Computed values

At the DFT-HSE06 level, the (10-10) face of VMoP2 (space group P-3m1) (10.9 Å thin film) shows a density of states within about 0.2 eV of the Fermi level of 0.364 states/eV per atom. At the HISS+SOC level, the (100) surface of LaIr2GeP (space group P4/nmm) (6.2 Å film) shows a density of states within about 0.2 eV of the Fermi level of 0.445 states/eV per atom. According to DFT-PBEsol, the (0 1 0) face of Nb2VSe4 (space group C2/m) (8.6 Å thin film) (remark: not the ground state) has a density of states within about 0.2 eV of the Fermi level of 0.593 states/eV per atom, a spin polarisation near the Fermi level of 42.94 % and a largest spin moment on one atom of 1.899 μB. According to vdW-DF3-opt2, Ti5In4Ga (space group P4/mmm) has a density of states within about 0.2 eV of the Fermi level of 0.829 states/eV per atom. At the DFT-r2SCAN level, the (110) surface of Li8Pb3 (space group C2/m) (8.1 Å film) shows a density of states within about 0.2 eV of the Fermi level of 0.416 states/eV per atom. According to AM05, BaAu4As2 (space group C2/m) has a density of states within about 0.2 eV of the Fermi level of 0.272 states/eV per atom. According to DFT-PBEsol, YAu2Ga2 (space group P4/nmm) has a density of states within about 0.2 eV of the Fermi level of 0.481 states/eV per atom. At the WC level, the (1 1 0) face of Ba2SrCa (space group P4mm) (16.9 Å thin film) shows a density of states within about 0.2 eV of the Fermi level of 1.041 states/eV per atom. At the DFT-r2SCAN level, the (1 0 1) face of Hf4SiP (space group P4/mcc) (10.1 Å thin film) shows a density of states within about 0.2 eV of the Fermi level of 0.527 states/eV per atom. According to DFT-r2SCAN, the (1 0 0) face of PtPd6Ag2 (space group C2/m) (8.3 Å thin film) has a density of states within about 0.2 eV of the Fermi level of 1.407 states/eV per atom. At the DFT-HSE06 level, the (110) surface of V3PN (space group Cmcm) (8.8 Å film) shows a density of states within about 0.2 eV of the Fermi level of 0.523 states/eV per atom. At the DFT-HSE06 level, a (0001) film of Ru2Co5 (about 14 Å thick ({111} on the underlying cubic axes), with Fe for the outermost Ru) shows a density of states within about 0.2 eV of the Fermi level of 0.389 states/eV per atom, a spin polarisation near the Fermi level of -43.12 % and a largest spin moment on one atom of 3.246 μB.